Calculated properties

At the SevenNet-0 (machine-learned potential) level, LuF3 in P-3m1 (-3.6% uniaxial strain along [0001]) shows a lowest zone-centre optic mode frequency (negative when imaginary) of 72.92 1/cm.
At the MACE-MPA-0 (machine-learned potential) level, Ni3HgC in Pm-3m shows a lowest zone-centre optic mode frequency (negative when imaginary) of 108.5 1/cm.